Simulation summary

HgLiN (R3m, no. 160); LDA; volume: 13 Å³/atom
ordered TiS0.5Se1.5 (P-3m1, no. 164); r2SCAN+rVV10; formation enthalpy: -1.4 eV/atom